[r²SCAN] Ta4ON in I-4m2, on the lattice of Ta4CN: mean distance to the nearest neighbour = 2.207 Å, mean distance from the O site to its 6 nearest neighbours = 2.232 Å
[SCAN] Mo3W5 in Cmmm: volume = 15.5 Å³/atom
[LDA] NbCoIrSi2 in I-4m2, no. 119: density of states within about 0.2 eV of the Fermi level = 0.458 states/eV per atom
[PET-OMAD-S (machine-learned potential)] Cd4ZnSeTe4 in I-4m2, no. 119: volume = 31.7 Å³/atom
[GGA-PBEsol] Ti3Te in Pm-3m: density of states within about 0.2 eV of the Fermi level = 1.317 states/eV per atom, Drude plasma energy (mean over directions) = 4.315 eV, resistivity times mean free path, ρλ (mean over directions) = 8.644 10⁻¹⁶ Ω m²
[GGA-PBEsol] Mg2ZnSTe2 in Imm2, no. 44: formation energy = -0.79 eV/atom
[rVV10] 3R-tungsten disulphide in R3m, no. 160, -1.6% strain applied along the [1-100] axis: energy relative to the unstrained cell = 3.223 meV/atom, uniaxial stress, positive in tension = -3.506 GPa
[r²SCAN] Nb6IrNi in Pm-3: formation energy = -0.28 eV/atom